Relaxed structures from a DFT study of interstitial H in amorphous In-Si oxide (In:Si = 5:1)

They can include metastable forms and reference structures, such as a clean host or a free molecule. Learned potentials proposed many of the starting structures, and made any amorphous part.

A periodic cell (HIn50O95Si10, charge +1), relaxed in r2SCAN:
156
Lattice="12.6234 0 0 0 12.6234 0 0 0 12.6234" pbc="T T T"
O 11.851 8.113 0.11
Si 11.296 4.91 0.207
O 10.227 6.093 0.187
O 8.245 7.856 0.233
O 5.385 3.834 0.923
O 2.65 4.87 0.977
O 3.817 10.837 1.029
Si 5.439 10.987 1.046
In 3.132 6.906 1.096
O 3.683 1.453 1.183
O 6.324 9.654 1.34
O 10.737 10.197 1.306
In 8.518 9.717 1.379
O 8.018 1.141 1.53
H 9.012 1.129 1.492
O 10.763 1.064 1.527
O 11.601 4.27 1.644
O 6.155 6.315 1.577
O 0.935 10.254 1.631
In 12.14 11.898 1.618
In 8.912 6.458 1.742
O 7.903 4.429 1.941
Si 6.307 4.752 1.906
In 12.292 8.592 2.121
In 3.714 3.238 2.233
O 5.686 12.1 2.25
In 0.755 4.955 2.463
O 1.321 7.006 2.59
In 3.562 12.504 2.587
O 1.483 0.207 2.846
O 10.917 7.054 2.809
O 3.977 7.682 2.796
In 6.008 8.074 2.906
O 8.214 8.032 2.977
In 7.44 2.47 3.054
O 1.889 3.417 3.125
O 8.684 10.998 3.073
O 5.755 4.02 3.326
In 10.802 1.568 3.467
O 11.74 12.153 3.628
O 9.286 3.018 3.922
O 3.228 10.828 3.882
In 6.946 11.679 3.908
O 3.767 1.541 4.005
O 12.207 9.547 4.032
O 5.812 9.9 4.012
Si 11.029 6.323 4.249
O 12.183 5.198 4.341
O 9.473 5.619 4.327
In 1.069 11.196 4.253
In 1.611 1.812 4.412
In 2.723 7.324 4.365
In 10.295 10.851 4.412
O 6.823 1.128 4.549
O 6.446 6.786 4.599
Si 4.438 10.259 4.821
O 12.127 2.283 4.851
O 9.8 0.503 5.005
Si 9.157 4.155 5.074
O 3.589 5.493 5.072
In 8.302 7.532 5.111
In 5.796 5.055 5.421
O 11.026 7.307 5.533
O 4.044 8.831 5.489
O 9.164 9.402 5.597
In 4.909 1.377 5.739
O 7.667 4.056 5.7
O 4.895 11.564 5.723
O 1.059 0.242 5.753
O 1.786 3.484 5.877
In 12.589 8.799 5.978
O 7.604 11.417 6.038
O 1.615 7.484 6.054
O 1.582 10.179 6.108
O 4.534 3.467 6.162
In 12.303 3.997 6.183
Si 3.117 4.343 6.153
O 11.395 11.101 6.232
In 11.631 0.662 6.295
In 8.296 0.759 6.365
O 10.101 4.057 6.379
Si 8.086 10.003 6.676
O 6.849 8.976 6.752
O 8.63 6.778 7.057
O 3.556 0.805 7.262
O 6.46 0.981 7.307
In 3.088 8.706 7.306
In 2.046 11.874 7.328
O 12.295 5.605 7.516
O 12.243 2.353 7.608
O 2.933 4.979 7.647
O 6.331 5.506 7.634
O 9.964 0.428 7.691
In 10.642 6.86 7.775
In 5.365 11.65 7.804
In 8.372 4.729 7.906
O 11.639 8.732 7.919
O 8.771 10.215 8.136
In 6.641 7.585 8.247
O 3.53 10.628 8.166
In 10.805 10.768 8.174
O 4.553 7.449 8.609
O 0.474 11.121 8.604
In 1.224 5.807 8.789
O 1.963 7.885 8.834
In 4.624 5.202 8.873
In 3.459 1.771 9.148
Si 0.245 2.333 9.102
O 8.384 2.974 9.107
O 1.447 1.177 9.156
O 5.064 3.123 9.216
In 6.654 1.639 9.332
O 9.664 5.778 9.295
O 6.05 10.391 9.368
In 0.473 9.107 9.463
O 4.917 0.329 9.607
O 0.806 3.752 9.628
In 9.806 0.804 9.709
O 7.872 12.59 9.969
O 11.802 1.595 10.12
O 10.832 11.574 10.138
O 7.28 7.902 10.206
In 7.952 10.1 10.205
O 2.654 5.658 10.319
O 12.525 7.188 10.308
O 9.84 8.903 10.416
In 0.405 12.174 10.419
In 3.484 7.633 10.51
In 4.457 11.198 10.623
O 5.311 5.416 10.819
O 3.175 9.636 10.863
In 9.223 6.974 11.002
O 3.241 2.639 11.181
In 8.656 3.513 11.216
O 0.271 10.152 11.253
O 2.469 12.117 11.345
O 6.832 2.238 11.434
In 5.159 3.471 11.488
In 1.828 4.24 11.612
O 9.456 1.537 11.654
O 7.927 5.354 11.661
O 10.757 3.826 11.765
In 10.805 10.048 11.821
Si 0.244 7.215 11.887
In 6.404 6.855 11.974
In 7.689 0.28 12.125
O 8.623 10.884 12.145
O 1.764 7.713 12.244
O 5.874 11.674 12.239
O 0.129 5.606 12.339
O 4.519 7.624 12.329
O 0.082 0.145 12.432
In 11.487 1.931 12.377
In 2.166 1.203 12.477
In 2.075 10.185 12.524
O 0.799 2.751 12.602

A periodic cell (HIn50O95Si10, charge +1), relaxed in HSE06:
156
Lattice="12.6234 0 0 0 12.6234 0 0 0 12.6234" pbc="T T T"
O 11.877 8.12 0.121
Si 11.303 4.931 0.202
O 10.233 6.113 0.185
O 8.225 7.856 0.22
O 5.364 3.834 0.929
O 2.632 4.87 0.974
O 3.81 10.856 1.047
In 3.134 6.894 1.086
Si 5.429 11.007 1.079
O 3.634 1.444 1.21
O 10.707 10.206 1.259
O 6.317 9.674 1.352
In 8.502 9.724 1.354
O 10.768 1.094 1.538
O 8.017 1.158 1.519
H 9.006 1.151 1.484
O 11.636 4.303 1.632
O 6.168 6.298 1.576
O 0.901 10.266 1.599
In 12.093 11.89 1.601
In 8.889 6.458 1.71
O 7.906 4.421 1.921
Si 6.314 4.736 1.904
In 12.302 8.591 2.127
In 3.698 3.238 2.212
O 5.668 12.105 2.29
In 0.769 4.959 2.477
O 1.337 7.001 2.605
In 3.547 12.506 2.621
O 10.927 7.063 2.811
O 3.991 7.649 2.782
O 1.482 0.205 2.898
In 6.011 8.065 2.903
O 8.204 8.008 2.962
In 7.448 2.456 3.066
O 1.908 3.428 3.141
O 8.675 10.968 3.078
O 5.786 3.999 3.324
In 10.805 1.567 3.479
O 11.712 12.142 3.603
O 9.282 3.024 3.925
O 3.226 10.839 3.914
In 6.945 11.658 3.918
O 3.76 1.528 4.038
O 12.204 9.554 4.027
O 5.803 9.887 4.009
Si 11.039 6.318 4.238
O 12.187 5.191 4.337
O 9.487 5.622 4.324
In 1.038 11.219 4.267
In 1.617 1.817 4.426
In 2.753 7.312 4.359
In 10.278 10.861 4.424
O 6.831 1.113 4.554
O 6.443 6.787 4.608
Si 4.441 10.258 4.83
O 12.134 2.284 4.852
O 9.801 0.527 5.012
Si 9.17 4.163 5.076
O 3.612 5.492 5.09
In 8.303 7.516 5.092
In 5.809 5.048 5.417
O 11.059 7.294 5.525
O 4.04 8.831 5.49
O 9.167 9.37 5.599
O 7.685 4.081 5.712
O 4.929 11.544 5.739
O 1.04 0.256 5.777
In 4.913 1.361 5.752
O 1.797 3.496 5.881
In 12.607 8.77 5.949
O 1.645 7.493 6.037
O 7.651 11.394 6.009
O 1.542 10.184 6.088
O 4.546 3.461 6.157
In 12.313 4.002 6.185
Si 3.134 4.34 6.16
O 11.361 11.145 6.231
In 11.617 0.689 6.309
In 8.292 0.73 6.371
O 10.121 4.066 6.37
Si 8.1 9.987 6.678
O 6.857 8.978 6.784
O 8.649 6.765 7.025
O 3.569 0.761 7.282
O 6.459 0.953 7.311
In 3.096 8.683 7.3
In 2.033 11.85 7.311
O 12.319 5.612 7.515
O 12.256 2.365 7.613
O 6.331 5.514 7.637
O 9.95 0.471 7.696
O 2.95 4.972 7.655
In 10.654 6.856 7.744
In 5.315 11.654 7.833
In 8.376 4.752 7.901
O 11.647 8.735 7.891
O 8.782 10.223 8.134
O 3.506 10.598 8.133
In 6.624 7.574 8.242
In 10.812 10.763 8.157
O 4.548 7.436 8.623
O 0.476 11.128 8.607
In 1.237 5.806 8.794
O 1.967 7.897 8.836
In 4.634 5.187 8.877
Si 0.242 2.341 9.112
O 8.341 3.027 9.11
O 1.448 1.195 9.183
In 3.454 1.749 9.158
O 5.04 3.101 9.208
In 6.651 1.653 9.321
O 9.67 5.814 9.271
In 0.467 9.111 9.438
O 6.049 10.426 9.396
O 4.906 0.326 9.631
O 0.796 3.762 9.635
In 9.81 0.779 9.717
O 7.867 0.008 9.967
O 11.794 1.594 10.114
O 10.834 11.559 10.116
O 7.273 7.89 10.186
In 7.947 10.071 10.199
O 2.649 5.666 10.326
O 12.538 7.218 10.307
O 9.824 8.896 10.43
In 0.398 12.174 10.419
In 3.474 7.648 10.508
In 4.49 11.216 10.682
O 5.342 5.367 10.803
O 3.232 9.648 10.918
In 9.218 6.97 10.989
O 3.242 2.643 11.195
In 8.65 3.511 11.206
O 0.275 10.148 11.227
O 6.83 2.245 11.428
O 2.451 12.121 11.359
In 5.155 3.45 11.492
O 9.457 1.542 11.641
In 1.822 4.241 11.608
O 7.949 5.358 11.654
O 10.738 3.831 11.791
In 10.816 10.033 11.801
Si 0.257 7.228 11.882
In 6.407 6.822 11.955
In 7.691 0.288 12.11
O 8.592 10.885 12.117
O 1.776 7.715 12.246
O 0.125 5.615 12.303
O 4.521 7.555 12.306
O 5.867 11.712 12.283
O 0.05 0.142 12.427
In 11.479 1.939 12.378
In 2.156 1.207 12.47
In 2.067 10.21 12.52
O 0.794 2.741 12.573

A periodic cell (HIn50O95Si10, charge +1), relaxed in r2SCAN:
156
Lattice="12.6234 0 0 0 12.6234 0 0 0 12.6234" pbc="T T T"
O 11.842 8.117 0.123
Si 11.262 4.913 0.243
O 10.176 6.086 0.21
O 8.293 7.986 0.171
O 5.113 4.194 0.861
O 2.478 4.877 0.993
O 3.804 10.835 1.048
In 3.082 6.87 1.102
Si 5.425 10.981 1.081
O 3.686 1.484 1.206
O 10.741 10.236 1.325
O 6.32 9.646 1.355
In 8.51 9.818 1.372
O 10.995 1.077 1.545
O 7.702 3.665 1.453
O 8.034 0.747 1.607
O 0.952 10.26 1.61
In 12.227 11.945 1.644
O 11.582 4.299 1.685
O 6.784 6.143 1.676
In 8.964 6.714 1.728
Si 6.401 4.559 1.796
In 12.305 8.633 2.126
H 8.433 12.596 2.072
In 3.665 3.295 2.212
O 5.64 12.058 2.325
In 0.745 4.971 2.468
O 1.342 7.049 2.619
In 3.547 12.508 2.61
O 10.919 7.087 2.805
O 4.099 7.419 2.794
O 1.478 0.2 2.858
In 6.067 8.015 2.889
In 7.452 2.234 2.967
O 8.249 8.201 3.022
O 8.637 11.157 3.059
O 1.896 3.458 3.189
O 5.841 3.961 3.263
In 10.78 1.613 3.438
O 11.746 12.161 3.662
O 9.227 3.035 3.86
O 3.195 10.789 3.888
O 3.746 1.522 4.037
O 12.202 9.55 4.046
O 5.769 9.816 4.005
In 6.851 11.607 4.027
Si 11 6.318 4.231
O 12.176 5.222 4.334
O 9.441 5.614 4.27
In 1.047 11.204 4.299
In 1.606 1.816 4.424
In 2.76 7.288 4.365
In 10.282 10.9 4.413
O 6.803 1.083 4.579
O 6.498 6.777 4.602
O 12.124 2.298 4.838
Si 4.404 10.21 4.815
O 9.777 0.549 4.986
Si 9.134 4.145 5.043
O 3.618 5.462 5.064
In 8.322 7.562 5.145
In 5.825 5.015 5.345
O 10.979 7.304 5.514
O 4.018 8.785 5.49
O 9.172 9.455 5.585
O 7.674 4.036 5.733
O 4.918 11.513 5.696
O 1.064 0.252 5.776
In 4.908 1.39 5.752
O 1.796 3.475 5.908
In 12.606 8.751 5.959
O 1.632 7.451 6.053
O 1.571 10.159 6.126
O 7.595 11.43 6.095
O 4.551 3.465 6.177
In 12.307 4.008 6.17
Si 3.131 4.336 6.158
O 11.38 11.155 6.241
In 11.614 0.692 6.279
O 10.113 4.065 6.326
In 8.285 0.793 6.37
O 6.891 8.961 6.741
Si 8.106 10.015 6.699
O 8.641 6.779 7.069
O 3.587 0.757 7.283
O 6.45 1 7.323
In 3.098 8.68 7.332
In 2.044 11.855 7.335
O 12.322 5.623 7.492
O 12.236 2.368 7.599
O 2.946 4.995 7.642
O 6.36 5.501 7.617
O 9.945 0.474 7.687
In 10.657 6.86 7.757
In 5.351 11.672 7.807
In 8.39 4.711 7.939
O 11.647 8.736 7.886
O 8.8 10.211 8.149
In 6.664 7.567 8.236
O 3.537 10.61 8.163
In 10.825 10.793 8.181
O 4.57 7.449 8.611
O 0.481 11.106 8.606
In 4.657 5.193 8.823
In 1.239 5.811 8.788
O 1.978 7.881 8.872
Si 0.234 2.345 9.093
O 1.437 1.185 9.151
In 3.459 1.75 9.165
O 8.383 2.98 9.186
O 5.052 3.12 9.222
O 9.716 5.783 9.275
In 6.655 1.654 9.364
O 6.078 10.411 9.358
In 0.451 9.085 9.452
O 4.928 0.332 9.631
O 0.796 3.765 9.616
In 9.79 0.866 9.704
O 7.874 12.612 9.984
O 11.789 1.625 10.115
O 10.841 11.615 10.136
O 7.314 7.923 10.185
In 7.978 10.099 10.199
O 2.647 5.646 10.341
O 12.503 7.186 10.311
O 9.898 8.928 10.395
In 0.415 12.171 10.404
In 3.539 7.58 10.55
In 4.508 11.193 10.649
O 5.33 5.456 10.758
O 3.301 9.581 10.94
In 9.275 6.998 10.957
O 3.224 2.646 11.179
O 0.291 10.139 11.239
O 2.517 12.101 11.319
In 8.596 3.49 11.4
O 6.773 2.244 11.497
In 5.122 3.518 11.471
In 1.774 4.235 11.603
O 7.949 5.403 11.561
O 9.451 1.532 11.684
O 10.724 3.821 11.815
In 10.822 10.078 11.833
Si 0.227 7.216 11.89
In 6.469 6.85 11.951
In 7.724 0.272 12.14
O 8.654 10.897 12.123
O 1.758 7.701 12.238
O 0.077 5.612 12.337
O 5.886 11.675 12.287
O 0.144 0.131 12.397
In 11.498 1.919 12.36
O 4.577 7.511 12.419
In 2.188 1.192 12.464
In 2.092 10.19 12.5
O 0.803 2.733 12.604

A periodic cell (HIn50O95Si10, charge +1), relaxed in HSE06:
156
Lattice="12.6234 0 0 0 12.6234 0 0 0 12.6234" pbc="T T T"
O 11.874 8.129 0.133
Si 11.275 4.94 0.232
O 10.196 6.118 0.207
O 8.266 7.985 0.162
O 5.113 4.175 0.841
O 2.477 4.884 0.999
In 3.091 6.865 1.091
O 3.803 10.86 1.063
Si 5.42 11.012 1.113
O 3.635 1.489 1.25
In 8.499 9.825 1.345
O 10.721 10.248 1.28
O 6.318 9.678 1.369
O 8.046 0.723 1.598
O 11.032 1.115 1.557
O 7.653 3.646 1.558
O 0.928 10.269 1.581
In 12.207 11.948 1.631
O 11.614 4.335 1.667
O 6.775 6.125 1.678
In 8.948 6.718 1.702
Si 6.355 4.554 1.827
In 12.309 8.637 2.13
H 8.433 12.567 2.055
In 3.662 3.316 2.21
O 5.625 12.076 2.361
In 0.76 4.971 2.481
O 1.357 7.041 2.631
In 3.529 12.514 2.645
O 10.918 7.098 2.804
O 4.105 7.426 2.774
O 1.463 0.191 2.895
In 6.067 8.02 2.89
In 7.483 2.189 2.983
O 8.238 8.185 3.005
O 8.629 11.136 3.058
O 1.903 3.453 3.194
O 5.705 4.007 3.265
In 10.796 1.6 3.455
O 11.716 12.14 3.639
O 9.245 3.027 3.866
O 3.192 10.807 3.92
O 12.2 9.551 4.042
O 5.759 9.816 4.004
In 6.851 11.592 4.031
O 3.722 1.483 4.098
Si 11.006 6.315 4.217
O 12.172 5.211 4.328
O 9.451 5.617 4.258
In 1.015 11.22 4.31
In 1.605 1.819 4.443
In 2.78 7.286 4.351
In 10.258 10.914 4.43
O 6.803 1.075 4.581
O 6.489 6.79 4.607
Si 4.404 10.216 4.826
O 12.125 2.295 4.855
O 9.773 0.559 4.988
Si 9.139 4.153 5.028
O 3.622 5.479 5.094
In 8.32 7.547 5.124
In 5.809 5.016 5.312
O 11.01 7.288 5.507
O 4.012 8.787 5.484
O 9.177 9.422 5.588
O 7.67 4.066 5.692
O 4.946 11.493 5.72
O 1.041 0.259 5.796
In 4.899 1.377 5.781
O 1.794 3.497 5.908
In 0.001 8.717 5.93
O 1.659 7.458 6.037
O 1.526 10.161 6.101
O 7.643 11.408 6.061
O 4.548 3.463 6.17
In 12.305 4.014 6.176
Si 3.135 4.339 6.169
O 11.338 11.198 6.249
In 11.6 0.716 6.303
O 10.105 4.08 6.319
In 8.28 0.763 6.375
Si 8.121 10 6.701
O 6.896 8.967 6.775
O 8.66 6.774 7.037
O 3.584 0.717 7.311
O 6.445 0.964 7.322
In 3.111 8.643 7.321
In 2.036 11.823 7.312
O 12.337 5.624 7.502
O 12.252 2.383 7.61
O 6.362 5.508 7.609
O 9.927 0.54 7.687
O 2.957 4.984 7.659
In 10.667 6.854 7.737
In 5.308 11.658 7.84
In 8.389 4.737 7.903
O 11.665 8.729 7.868
O 8.812 10.221 8.149
O 3.518 10.569 8.119
In 6.652 7.552 8.229
In 10.843 10.761 8.17
O 4.571 7.433 8.62
O 0.494 11.108 8.611
In 4.674 5.17 8.819
In 1.25 5.804 8.801
O 1.987 7.881 8.868
Si 0.233 2.356 9.109
O 1.435 1.203 9.188
In 3.453 1.723 9.186
O 8.335 3.037 9.152
O 5.033 3.089 9.207
In 6.654 1.658 9.345
O 9.704 5.809 9.254
In 0.468 9.089 9.435
O 6.077 10.436 9.397
O 4.923 0.321 9.65
O 0.792 3.775 9.63
In 9.809 0.817 9.711
O 7.875 0.027 9.979
O 11.78 1.629 10.112
O 10.856 11.591 10.109
O 7.311 7.899 10.167
In 7.975 10.062 10.197
O 12.525 7.216 10.313
O 2.649 5.658 10.354
O 9.885 8.916 10.412
In 0.424 12.172 10.406
In 3.53 7.6 10.54
O 5.381 5.398 10.728
In 4.54 11.211 10.714
In 9.269 6.99 10.952
O 3.339 9.597 10.979
O 3.238 2.647 11.195
O 0.302 10.138 11.219
In 8.621 3.499 11.299
O 2.513 12.111 11.342
O 6.801 2.256 11.474
In 5.137 3.492 11.467
In 1.787 4.238 11.607
O 7.984 5.396 11.598
O 9.463 1.546 11.658
O 10.719 3.837 11.825
In 10.838 10.062 11.817
In 6.47 6.807 11.928
Si 0.248 7.231 11.888
In 7.737 0.286 12.124
O 8.632 10.896 12.091
O 1.777 7.708 12.243
O 0.085 5.625 12.306
O 5.885 11.719 12.328
O 0.125 0.135 12.387
In 11.498 1.937 12.36
O 4.581 7.449 12.382
In 2.184 1.202 12.47
In 2.092 10.213 12.5
O 0.806 2.732 12.573

A periodic cell (HIn50O95Si10, charge +1), relaxed in r2SCAN:
156
Lattice="12.6234 0 0 0 12.6234 0 0 0 12.6234" pbc="T T T"
O 11.845 8.117 0.099
Si 11.296 4.912 0.204
O 10.223 6.09 0.193
O 8.257 7.876 0.229
O 5.338 3.9 0.885
O 2.622 4.874 0.979
O 3.812 10.822 1.038
Si 5.432 10.953 1.04
In 3.11 6.908 1.096
O 3.691 1.438 1.191
O 6.32 9.628 1.334
O 10.742 10.2 1.324
In 8.523 9.727 1.39
O 10.891 1.04 1.52
O 7.421 1.172 1.516
O 11.602 4.263 1.636
O 6.211 6.332 1.567
O 0.942 10.245 1.614
In 12.188 11.917 1.625
In 8.893 6.462 1.733
H 6.643 0.604 1.764
O 7.881 4.408 1.947
Si 6.29 4.76 1.885
In 12.282 8.598 2.114
In 3.706 3.243 2.213
O 5.677 12.055 2.276
In 0.753 4.948 2.455
O 1.313 7.007 2.587
In 3.536 12.489 2.59
O 1.466 0.191 2.845
O 10.917 7.054 2.801
O 3.98 7.65 2.797
In 6.008 8.061 2.901
O 8.221 8.039 2.98
In 7.426 2.524 3.111
O 1.89 3.413 3.124
O 8.65 11.016 3.086
O 5.703 4.045 3.3
In 10.775 1.539 3.439
O 11.738 12.136 3.648
O 9.306 3.019 3.899
O 3.212 10.815 3.887
O 3.752 1.517 4.009
O 12.209 9.535 4.032
O 5.793 9.875 4.007
In 6.925 11.644 3.997
Si 11.027 6.323 4.239
O 12.178 5.195 4.337
O 9.471 5.619 4.314
In 1.052 11.19 4.273
In 1.595 1.809 4.403
In 2.707 7.32 4.36
In 10.287 10.845 4.403
O 6.816 1.119 4.568
O 6.45 6.787 4.595
O 12.106 2.272 4.837
Si 4.423 10.241 4.819
O 9.781 0.498 5.002
Si 9.15 4.154 5.053
O 3.575 5.492 5.065
In 8.305 7.532 5.11
In 5.779 5.062 5.405
O 11.015 7.304 5.527
O 4.031 8.817 5.489
O 7.64 4.033 5.621
O 9.156 9.408 5.595
In 4.904 1.383 5.737
O 4.913 11.55 5.703
O 1.06 0.242 5.758
O 1.773 3.479 5.872
In 12.581 8.791 5.978
Si 3.103 4.341 6.142
O 1.605 7.476 6.055
O 1.575 10.172 6.118
O 7.597 11.414 6.092
O 4.522 3.469 6.151
In 12.287 3.986 6.172
O 11.389 11.095 6.23
In 11.624 0.657 6.277
In 8.298 0.767 6.381
O 10.07 4.054 6.375
Si 8.093 9.99 6.698
O 6.859 8.96 6.755
O 8.636 6.766 7.051
O 3.573 0.784 7.267
O 6.459 0.991 7.31
In 3.082 8.7 7.308
In 2.046 11.871 7.33
O 12.284 5.592 7.512
O 12.235 2.35 7.601
O 2.922 4.98 7.635
O 6.339 5.499 7.612
O 9.969 0.421 7.694
In 10.642 6.857 7.778
In 5.362 11.66 7.8
In 8.38 4.73 7.9
O 11.632 8.73 7.916
O 8.786 10.192 8.151
O 3.536 10.623 8.154
In 10.809 10.779 8.178
In 6.643 7.577 8.254
O 4.552 7.445 8.596
O 0.473 11.116 8.601
In 4.621 5.2 8.844
In 1.219 5.803 8.782
O 1.96 7.881 8.838
O 1.449 1.178 9.145
Si 0.244 2.334 9.092
O 8.406 2.974 9.091
In 3.465 1.766 9.15
O 5.061 3.128 9.194
In 6.663 1.645 9.329
O 9.657 5.786 9.303
O 6.064 10.404 9.365
In 0.461 9.099 9.458
O 4.93 0.335 9.611
O 0.811 3.752 9.616
In 9.818 0.819 9.713
O 7.888 12.599 9.977
O 11.803 1.605 10.118
O 10.839 11.585 10.144
O 7.285 7.916 10.206
In 7.961 10.116 10.216
O 2.656 5.653 10.31
O 12.514 7.18 10.3
O 9.847 8.921 10.431
In 0.417 12.172 10.41
In 3.491 7.622 10.507
In 4.479 11.204 10.63
O 5.333 5.44 10.775
O 3.211 9.627 10.867
In 9.231 6.992 11.01
O 3.257 2.645 11.177
In 8.672 3.537 11.2
O 0.278 10.148 11.244
O 2.502 12.112 11.326
O 6.851 2.277 11.396
In 5.174 3.497 11.459
In 1.831 4.241 11.604
O 9.463 1.556 11.673
O 7.932 5.369 11.674
O 10.769 3.831 11.752
In 10.813 10.065 11.837
Si 0.237 7.216 11.879
In 6.408 6.868 11.965
In 7.739 0.314 12.132
O 1.759 7.715 12.229
O 8.631 10.905 12.161
O 0.126 5.61 12.335
O 4.513 7.599 12.335
O 5.885 11.674 12.259
O 0.131 0.143 12.409
In 11.506 1.933 12.382
In 2.185 1.2 12.459
In 2.079 10.179 12.505
O 0.82 2.751 12.594

A periodic cell (HIn50O95Si10, charge +1), relaxed in HSE06:
156
Lattice="12.6234 0 0 0 12.6234 0 0 0 12.6234" pbc="T T T"
O 11.869 8.125 0.108
Si 11.3 4.933 0.2
O 10.229 6.113 0.194
O 8.237 7.879 0.213
O 5.322 3.898 0.89
O 2.608 4.873 0.972
In 3.11 6.897 1.087
O 3.805 10.838 1.06
Si 5.422 10.971 1.07
O 3.637 1.434 1.215
O 6.315 9.648 1.347
O 10.72 10.212 1.28
In 8.512 9.734 1.365
O 10.922 1.077 1.536
O 7.416 1.167 1.516
O 11.635 4.298 1.626
O 6.231 6.315 1.567
O 0.912 10.256 1.583
In 12.161 11.919 1.615
In 8.863 6.461 1.697
H 6.648 0.598 1.769
O 7.881 4.389 1.929
Si 6.296 4.743 1.884
In 12.283 8.606 2.117
In 3.687 3.25 2.185
O 5.666 12.067 2.302
In 0.765 4.953 2.47
O 1.335 6.999 2.6
In 3.521 12.492 2.618
O 10.931 7.065 2.804
O 3.997 7.618 2.782
O 1.458 0.184 2.885
In 6.013 8.055 2.9
O 8.214 8.015 2.964
In 7.428 2.509 3.113
O 1.906 3.421 3.135
O 8.645 10.984 3.092
O 5.725 4.026 3.298
In 10.778 1.542 3.455
O 11.709 12.123 3.627
O 9.295 3.022 3.902
O 3.21 10.832 3.919
O 3.739 1.494 4.044
O 12.207 9.542 4.03
O 5.783 9.871 4.002
In 6.926 11.63 3.996
Si 11.039 6.318 4.228
O 12.183 5.188 4.333
O 9.486 5.619 4.309
In 1.022 11.21 4.289
In 1.599 1.812 4.415
In 2.739 7.306 4.351
In 10.271 10.855 4.419
O 6.818 1.108 4.571
O 6.448 6.79 4.604
O 12.114 2.273 4.842
Si 4.426 10.245 4.828
O 9.781 0.523 5.01
Si 9.163 4.161 5.054
O 3.6 5.492 5.084
In 8.311 7.513 5.089
In 5.792 5.056 5.402
O 11.048 7.29 5.519
O 4.028 8.82 5.488
O 7.661 4.062 5.642
O 9.161 9.375 5.599
O 4.943 11.531 5.724
O 1.042 0.252 5.776
In 4.903 1.364 5.751
O 1.784 3.491 5.872
In 12.602 8.756 5.949
O 1.639 7.482 6.037
O 4.534 3.46 6.145
Si 3.121 4.336 6.148
O 1.537 10.173 6.101
O 7.644 11.392 6.056
In 12.298 3.992 6.175
O 11.355 11.144 6.232
In 11.61 0.684 6.293
In 8.292 0.737 6.385
O 10.091 4.059 6.365
Si 8.106 9.976 6.698
O 6.864 8.966 6.788
O 8.656 6.753 7.018
O 3.575 0.748 7.285
O 6.457 0.959 7.315
In 3.09 8.677 7.3
In 2.035 11.845 7.312
O 12.308 5.602 7.509
O 12.253 2.361 7.606
O 2.94 4.969 7.643
O 6.338 5.51 7.616
O 9.954 0.469 7.701
In 10.653 6.854 7.748
In 5.319 11.658 7.83
In 8.383 4.752 7.893
O 11.641 8.733 7.889
O 8.795 10.204 8.149
O 3.515 10.594 8.122
In 6.625 7.568 8.249
In 10.816 10.773 8.163
O 4.546 7.433 8.611
O 0.478 11.124 8.603
In 4.632 5.186 8.848
In 1.233 5.802 8.785
O 1.964 7.892 8.837
Si 0.238 2.345 9.105
O 8.36 3.029 9.096
O 1.445 1.199 9.183
In 3.458 1.746 9.159
O 5.039 3.105 9.186
In 6.658 1.658 9.319
O 9.662 5.823 9.278
In 0.458 9.103 9.433
O 6.063 10.436 9.395
O 4.918 0.332 9.63
O 0.798 3.765 9.624
In 9.82 0.794 9.724
O 7.881 0.015 9.977
O 11.788 1.611 10.113
O 10.843 11.571 10.122
O 7.279 7.902 10.187
In 7.956 10.089 10.212
O 2.652 5.661 10.315
O 12.528 7.21 10.298
O 9.831 8.917 10.446
In 0.413 12.172 10.409
In 3.479 7.637 10.505
In 4.504 11.221 10.683
O 5.364 5.39 10.759
O 3.262 9.636 10.92
In 9.226 6.989 10.997
O 3.257 2.649 11.188
In 8.662 3.532 11.194
O 0.283 10.144 11.218
O 2.489 12.114 11.342
O 6.845 2.28 11.392
In 5.168 3.476 11.462
In 1.824 4.244 11.599
O 9.46 1.557 11.665
O 7.955 5.373 11.672
O 10.746 3.836 11.781
In 10.826 10.052 11.819
In 6.41 6.836 11.944
Si 0.249 7.229 11.873
In 7.733 0.32 12.12
O 8.602 10.908 12.136
O 1.77 7.716 12.231
O 0.121 5.619 12.301
O 4.514 7.53 12.312
O 5.874 11.702 12.296
O 0.105 0.142 12.399
In 2.173 1.205 12.449
In 11.499 1.943 12.381
In 2.072 10.201 12.501
O 0.814 2.744 12.562
